Computed values

r2SCAN (VASP) run on Au [Fm-3m], As on Au's site at the intrinsic stacking fault on (111) (remark: this method missed its lab check) finished: Δγ per 1% of sites (dilute random solution estimate) = -4.9 mJ/m²
rev-vdW-DF2 run on CO adsorbed on Rh(111) precovered with 3.0 Cl per nm², 1.01 nm² cell finished: net Bader charge of the adsorbate = -0.33 e, change in work function due to adsorption = 0.31 eV, harmonic ν_max of the adsorbate = 1724 cm-1
r2SCAN with HSE06 band edges run on tetragonal PbTiO₃ [P4mm, no. 99], substitutional Y on the Pb site (YPb) (remark: a further charge may be stable; this method missed its lab check) finished: most positive thermodynamically stable charge state = 1 e, lowest stable charge state = 0.00 e
r2SCAN+rVV10 run on AlMe3 adsorbed on GaN(0001), with three F for every four top Ga atoms, coverage 0.95 per nm², intact (remark: the slab has an unscreened polarization field; at best metastable, as a reacted form is lower in r2SCAN+rVV10; a bond of the surface opens) finished: net Bader charge of the adsorbate = 0.73 e, adsorption-induced vacuum level shift = -0.72 eV
RPBE//r2SCAN+rVV10 run on bare TiN(100) surface, inhibitor layer of aniline (bound by aniline → C6H6N* + ½ H2), 1.78 nm² cell (remark: r2SCAN+rVV10 missed its lab check on layers' densities and losses; its electronic state is in doubt) finished: reaction energy per additional molecule on increasing the coverage from 0 to 0.6 nm⁻² = 0.21 eV, reaction energy per additional molecule on increasing the coverage from 0.6 to 1.1 nm⁻² = 0.21 eV, reaction energy per additional molecule on increasing the coverage from 1.1 to 1.7 nm⁻² = 0.42 eV, reaction energy per additional molecule on increasing the coverage from 1.7 to 2.2 nm⁻² = -0.19 eV, reaction energy per additional molecule on increasing the coverage from 2.2 to 2.8 nm⁻² = 0.33 eV, reaction energy per additional molecule on increasing the coverage from 2.8 to 3.4 nm⁻² = 0.43 eV
binary-encounter-Bethe (BEB) theory on Hartree-Fock orbitals with an ωB97M-V threshold run on gaseous IrCl3, name: iridium trichloride (remark: not checked against measurements; Hartree-Fock's electronic state may differ from DFT's) finished: total electron impact ionisation cross-section at 10 eV = 0.00516 Å², total electron impact ionisation cross-section at 12 eV = 0.133 Å², total electron impact ionisation cross-section at 15 eV = 1.31 Å², total electron impact ionisation cross-section at 20 eV = 4.48 Å², total electron impact ionisation cross-section at 30 eV = 8.90 Å², total electron impact ionisation cross-section at 50 eV = 12.6 Å²
HSE06 on r2SCAN geometries run on amorphous In-Ga oxide (In:Ga = 1:5), O atom (bonded to 1 In and 2 Ga; 3.28 Å from the defect) at an O vacancy (charge 0; the missing O was bonded to 3 Ga; nearest metals Ga at 1.4 Å, Ga at 1.5 Å, Ga at 2.3 Å, Ga at 2.7 Å and Ga at 3.4 Å) (remark: such values missed their lab check; a learned potential made the glass; includes a lasting rearrangement of the glass) finished: NQCC C_Q for ¹⁷O = 5.55 MHz
harmonic transition-state theory on rev-vdW-DF2 run on the reaction Al(N(CH3)2)(Cp)* → Al(Cp)* + N(CH3)2* on Al/Sc-terminated Al3Sc(111) (remark: this method missed its lab check on barriers) finished: log10 of the forward rate constant in s⁻¹ at 200 °C = 6.1, log10 of the forward rate constant in s⁻¹ at 300 °C = 7.5, log10 of the forward rate constant in s⁻¹ at 400 °C = 8.4, log10 of the backward rate constant in site⁻¹ s⁻¹ at 300 °C and unit coverages = 9.0
transition-state theory on HSE06-D3(BJ)//r2SCAN+rVV10 run on amorphous Ta2O5 with 4.7 OH per nm², H2O adsorbed on a full inhibitor layer of bis(dimethylamino)dimethylsilane (bound by SiMe2(NMe2)2 + H* → SiC4H12N* + C2H7N; 3.1 per nm²), 1.27 nm² cell (remark: r2SCAN+rVV10 missed its lab check on layers' densities and losses; one patch of a glass that a learned potential made; the slab has a lower form) finished: Arrhenius activation energy of molecular desorption at 250 °C = 0.53 eV, log10 of the rate coefficient for molecular desorption in s⁻¹ at 150 °C = 9.8, log10 of the rate coefficient for molecular desorption in s⁻¹ at 250 °C = 11.1, log10 of the rate coefficient for molecular desorption in s⁻¹ at 350 °C = 11.9, log10 of the rate coefficient for molecular desorption in s⁻¹ at 450 °C = 12.4
r2SCAN+rVV10 run on isolated Na atom on substrate-free 1H-MoS₂ single layer with a same-side S vacancy pair on nearest-neighbour sites of the upper face, where it lands from above, in a periodic sheet of 79 atoms finished: E_HOMO − E_vac (atom side) = -4.92 eV, bottom empty electronic level, measured from the vacuum level on the side where the atom sits = -4.45 eV
rev-vdW-DF2 run on Si(111), with one H on each top Si atom, ordered monolayer of the alkyne C12H5F17 (Si-H* + R-C≡CH → Si-CH=CHR*, R = 1H,1H,2H,2H-perfluorodecyl), 2.23 molecules per nm², 2 per cell finished: n(gauche) for the tail bonds = 1 per cell, average number of molecule–surface bonds = 1 per molecule, avg. bond length, adsorbate C to substrate Si = 1.88 Å
HSE06-D3(BJ)//r2SCAN+rVV10 run on dried amorphous SiO2, with strained, exposed Si and 1.4 free OH per nm², reaction O-H* + RuO4 → O-RuO3(OH)*, 1.45 nm² cell (remark: r2SCAN+rVV10 missed its lab check on barriers; one patch of a glass that a learned potential made; the slab has a lower form) finished: barrier height measured from the adsorbed state = 1.47 eV, apparent barrier (transition state vs. separated reactants) = 0.75 eV
r2SCAN run on manganese solute at the Σ5 (310)[001] coincidence-site-lattice symmetric tilt boundary in bcc molybdenum, most stable site, one solute atom per 0.78 nm² finished: solute-to-nearest-Mo distance for the Mn solute = 2.52 Å, atoms-in-molecules (AIM) charge of the Mn solute atom = 0.16 e, m_Hirshfeld of the Mn solute = 3.21 Bohr magnetons, Voronoi volume of the Mn solute = 16.3 Å³
scalar-relativistic CCSD(T) run on an isolated pair of neutral V and Ag atoms, lowest electronic state found, relative to the separate atoms (remark: not checked against measurements) finished: potential energy of interaction with the atoms 0.3 Å apart = 7173.5 eV, potential energy of interaction with the atoms 0.35 Å apart = 4819.9 eV, potential energy of interaction with the atoms 0.4 Å apart = 3369.2 eV, potential energy of interaction with the atoms 0.45 Å apart = 2425.1 eV, potential energy of interaction with the atoms 0.5 Å apart = 1793.6 eV, potential energy of interaction with the atoms 0.6 Å apart = 1008.1 eV
optB88-vdW//rev-vdW-DF2 run on the reaction TiCl4(g) + 1/2 [AlCl3]2(g) + 7/2 H2(g) → TiAl(s) + 7 HCl(g) (remark: this method missed its lab check, putting depositions too far uphill) finished: E_elec(products) − E_elec(reactants) = 8.16 eV, free energy change of the reaction at 200 °C, 1 bar of each gas = 6.74 eV, free energy change of the reaction at 300 °C, 1 bar of each gas = 6.45 eV, free energy change of the reaction at 400 °C, 1 bar of each gas = 6.16 eV
r2SCAN+rVV10 run on monoclinic P21/c HfO₂ with Zr replacing 25% of the cations, the Zr filling neighbouring cation planes one after another, normal to the polar phase's c axis, stress-free, Hf24Zr8O64 cell finished: average QTAIM atomic charge of Zr = 2.68 e, average QTAIM atomic charge of Hf = 2.72 e, average QTAIM atomic charge of O = -1.36 e
rev-vdW-DF2//r2SCAN+rVV10 run on amorphous Al₂O₃ surface with an OH density of 7.2 nm⁻², reaction O-[C3H9Si]* + Mo(MeCp)(CO)2(NO) → O-Mo(CO)2(NO)* + [C3H9Si]MeCp (Mo(MeCp)(CO)2(NO) = dicarbonyl(methylcyclopentadienyl)(nitrosyl)molybdenum) at a full inhibitor layer of (dimethylamino)trimethylsilane (bound by SiMe3(NMe2) + H* → SiC3H9* + C2H7N; 2.7 per nm²), 1.11 nm² cell (remark: not checked against measurements; one patch of a glass that a learned potential made; the slab has a lower form) finished: apparent barrier (transition state vs. separated reactants) = 2.71 eV, barrier height measured from the adsorbed state = 3.36 eV, reaction energy before product desorption, relative to the separated reactants = 1.61 eV, reaction energy from the separated reactants to the separated products = 2.35 eV
r2SCAN run on interstitial O in a stack of orthorhombic Hf0.5Zr0.5O2 between TiN(111) electrodes, 1.4 Å from the electrode's outer plane at interface 1, 6.3×10¹³ per cm² (remark: one site in one model) finished: Bader charge transfer from defect to electrode, in electrons gained by the electrode = -0.77, nearest-neighbour distance of the O atom (O–Ti) = 2.2 Å, Q_Bader(O) = -1.45 e
r2SCAN+rVV10 run on a free-standing (001) film of 12 cation layers cut from polar orthorhombic (Pca21) Hf0.5Zr0.5O2, polar axis c, Hf and Zr in alternate planes, 1×2 cell, with 1 × (O²⁻ added on the positive face and O²⁻ taken off on the negative face) per 53 Å² cell (remark: not checked against measurements) finished: surface energy σ (mean of both faces) = 2.2 J/m2, energy measured from that of the bulk P21/c monoclinic structure = 344.3 meV per cation, ΔE_bulk of the parent phase relative to the m-phase (P21/c) = 39.3 meV per cation, vacuum level step across the film (positive-polarization side minus negative-polarization side) = -0.20 eV
HSE06 (partly with r2SCAN force constants) + T-matrix and Boltzmann transport run on cassiterite (SnO₂), substitutional Zr on the Sn site (ZrSn), neutral, 1e20 defects/cm³, 300 K, relaxation-time approximation (remark: the same calculation in r2SCAN missed its lab check) finished: phonon frequency at 50% thermal conductivity accumulation = 3.0 THz, phonon mean-free-path threshold below which 50% of heat conduction occurs = 84 nm
PBE0-D3(BJ)//ωB97X-D3(BJ) run on gaseous CoF2(NH2), name: amidodifluorocobalt (remark: not checked against measurements; a ground state's spin is unsure) finished: adiabatic ionization energy = 10.01 eV
RPBE//rev-vdW-DF2 run on elementary step Al(CH₃CH(CH₂)CH₃)2F* → Al(CH₃CH(CH₂)CH₃)2* + F* over the Al–Rh-terminated (110) surface of RhAl (remark: this method puts whole depositions too far uphill) finished: reaction energy with each species adsorbed separately = 0.50 eV
r2SCAN run on rutile GeO2 [P42/mnm], F on O's site next to a vacancy of Ge, charge -3 (remark: such values missed their lab check) finished: initial-state O 1s core-level binding energy shift relative to the pristine crystal, averaged over 2 atoms at 2.9 Å from the defect center (higher value of 2 inequivalent site types at that distance) = -0.71 eV, O 1s EB(defective) − EB(pristine) in the initial-state picture for an atom 3.0 Å from the defect centre = -2.84 eV, Ge 2p EB(defective) − EB(pristine) in the initial-state picture for an atom 3.2 Å from the defect centre = -1.13 eV, initial-state O 1s core-level binding-energy shift relative to the perfect crystal (single atom 3.5 Å from the defect center, lower value of the 2 inequivalent sites at that distance) = -0.73 eV, initial-state O 1s core-level binding energy shift relative to the pristine crystal, averaged over 2 atoms at 3.5 Å from the defect center (higher value of 2 inequivalent site types at that distance) = -0.58 eV, Ge 2p EB(defective) − EB(pristine) in the initial-state picture for an atom 3.5 Å from the defect centre = -1.63 eV
r2SCAN run on missing O atom with F added, near the boundary of amorphous SiO₂ on amorphous InGaZnO₄ (model 2), 2.3 Å into the amorphous InGaZnO4 from interface 1 (remark: one site in one model; the defect moves or rebonds away from this site; an unsure charge correction; a lower structure may be missing; not checked against measurements) finished: Eb(F) at EF = EV of a-InGaZnO₄ (vs. free F atom, Eb > 0 means bound) = 2.63 eV, energy gain on capture of a free F atom (positive if bound), Fermi level at the centre of the a-InGaZnO₄ gap = 3.38 eV, binding energy with respect to atomic F (positive = exothermic binding) at EF = EC of amorphous InGaZnO₄ = 4.14 eV
RPBE//rev-vdW-DF2 run on reaction HI* → H* + I* on Al-terminated θ-CuAl2(001) precovered with 13.7 O per nm², 1.46 nm² cell (remark: the layer has a lower arrangement that the search missed; the barrier may be far too high, as the path may not begin at the reactant's lowest pose; the saddle has no imaginary mode on a rigid slab; the surface itself rearranges; counts from the reactant's rearranged layer; the top may be too high, as its layer is in a higher form than the reactant's; may include a further rebuilding of the surface; the saddle is mainly another motion than the bond's breaking) finished: transition-state energy referenced to the vapour-phase reactant = 1.99 eV
optB88-vdW on rev-vdW-DF2 geometries run on clean copper (111) surface, ordered monolayer of the phosphonic acid C2H7O3P (R-PO(OH)2 → RPO3H* + ½ H2, R = ethyl), 5.21 molecules per nm², 2 per cell (remark: this kind of calculation missed its lab check; such changes were mostly too negative; noisy by about 0.05 eV) finished: coating-induced work function change = -1.18 eV
r2SCAN run on MgO [Fm-3m], coherent twin boundary through the anions on (111) finished: excess volume per unit fault area, ΔV/A = 0.117 Å
r2SCAN with a full core hole run on amorphous InGaZnO4 of low density (5.53 g/cm³), O atom (neighbours Ga at 1.85 Å (which has 4 O), Zn at 1.89 Å (4 O), In at 2.10 Å (5 O)), defect-free, quenched sample 3, 1 eV broadening, energy scale calibrated to ZnO's measured peak (remark: not checked against measurements; a learned potential made the glass) finished: O K-edge peak absorption cross section (single peak) = 1.05 Mb
r2SCAN+rVV10 run on Si0.5Ge0.5(100), with OH on each dimer's Si and H on its Ge, on alternate sides of the row, after replacing 2.4 OH per nm² by F, removal of one surface atom as SiF(g), 1.23 nm² cell (remark: not checked against measurements; an upper bound; one random arrangement of the alloy) finished: E_removal (easiest site found, any ligands from the surface) = 5.72 eV
RPBE on rescaled r2SCAN geometries run on RhSi [Pnma, no. 62], H interstitial defect (Hᵢ), most stable site, H taken from H2 gas (remark: not checked against measurements) finished: E_sol (no ZPE) = 0.79 eV, zero-point-corrected dissolution energy (zero-point term from r²SCAN) = 0.81 eV
HSE06 run on hexagonal La2O3 [P-3m1], Ti on La's site, in its lowest form at each charge (remark: not checked against measurements) finished: relaxation volume at charge +2, Fermi level at the top of the valence band = 2.1 Å³, relaxation volume in charge state +2 with the Fermi level at the conduction band minimum = 3.8 Å³
r2SCAN+rVV10 run on bilayer-stepped 4H-SiC(0001), otherwise H-saturated, reaction NH3(g) → NH2* + H* (dissociative adsorption; NH2 goes to the Si atom and H to the C atom) at an atom of a step's edge and the lower terrace's nearest (bare C and bare Si), 2.62 nm² cell finished: new N-Si bond length in the product = 1.73 Å, new H-C bond length in the product = 1.10 Å